Calculated properties

Ti2GeN (P63/mmc, No. 194) | SevenNet-l3i5 (machine-learned potential) | second-order elastic constant C44 64.96 GPa | VRH Poisson's ratio 0.304 | polycrystalline longitudinal sound velocity 6.636 km s⁻¹ | transverse elastic wave velocity in the polycrystal 3.518 km s⁻¹ | Debye characteristic temperature from elastic data 498.8 K
Hf-Pd compound Hf3Pd (P4/mmm, No. 123) | PET-OMat-S (machine-learned potential) | second-order elastic constant C44 65.59 GPa | VRH Poisson's ratio 0.328 | polycrystalline longitudinal sound velocity 3.729 km s⁻¹ | transverse elastic wave velocity in the polycrystal 1.886 km s⁻¹ | Debye characteristic temperature from elastic data 231.4 K
zirconium titanium vanadium nitride (Zr4TiVN6) (P3m1, No. 156) | SevenNet-0 (machine-learned potential) | second-order elastic constant C44 96.26 GPa | VRH Poisson's ratio 0.356 | polycrystalline longitudinal sound velocity 7.375 km s⁻¹ | transverse elastic wave velocity in the polycrystal 3.491 km s⁻¹ | Debye characteristic temperature from elastic data 520.5 K
Ca-Cd-Al compound Ca2CdAl7 (P4mm, No. 99) | PET-OMAD-S (machine-learned potential) | second-order elastic constant C44 21.72 GPa | VRH Poisson's ratio 0.315 | polycrystalline longitudinal sound velocity 5.365 km s⁻¹ | transverse elastic wave velocity in the polycrystal 2.786 km s⁻¹ | Debye characteristic temperature from elastic data 336.6 K